Simulation summary

Q: What does GGA-PBEsol give for Ru3Si (Fm-3m)?
A: The density of states within about 0.2 eV of the Fermi energy is 1.351 states/eV per atom, the average electron speed at the Fermi level is 2.433 10⁵ m/s, the electron spin polarization in an energy window around E<sub>F</sub> is 7.49 % and the largest atomic spin magnetic moment is 0.936 μ_B.

Task: estimate the GGA-PBEsol result for Mo5Pt (Cmmm).
Answer: density of states within about 0.2 eV of the Fermi energy 0.972 states/eV per atom, Hill shear modulus 79.32 GPa, Young's modulus E in the Hill approximation 217.4 GPa, Hill-averaged Poisson ratio 0.371, v<sub>L</sub> (polycrystal) 5.624 km/s and polycrystalline shear wave velocity 2.549 km/s

Q: What does mBEEF give for MoPt<sub>2</sub>Ni<sub>2</sub> (C2/m, No. 12)?
A: The density of states within about 0.2 eV of the Fermi energy is 0.759 states/eV per atom.

Task: estimate the r2SCAN meta-GGA result for Fe<sub>2</sub>Pd<sub>3</sub>Cu (P4/mmm, No. 123) (keeping the Fe<sub>2</sub>Pd<sub>3</sub>Au lattice).
Answer: density of states within about 0.2 eV of the Fermi energy 0.673 states/eV per atom, electron spin polarization in an energy window around E<sub>F</sub> -59.28 % and largest atomic spin magnetic moment 3.370 μ_B

Task: estimate the SOGGA11 result for HfTiTaPd (P4mm, No. 99).
Answer: density of states within about 0.2 eV of the Fermi energy 0.940 states/eV per atom and average electron speed at the Fermi level 3.810 10⁵ m/s

Task: estimate the LDA (VWN) result for SrPtGa (P63/mmc).
Answer: density of states within about 0.2 eV of the Fermi energy 0.563 states/eV per atom

Task: estimate the r2SCAN meta-GGA result for YNi<sub>2</sub>Ga (P6<sub>3</sub>/mmc, No. 194).
Answer: density of states within about 0.2 eV of the Fermi energy 0.563 states/eV per atom

Q: What does r2SCAN meta-GGA give for TaNb<sub>6</sub>Ag (Pm-3, No. 200) (remark: doubtful: the average over energy may be far from the value at the Fermi level itself, and can even change the other way)?
A: The density of states within about 0.2 eV of the Fermi energy is 1.308 states/eV per atom.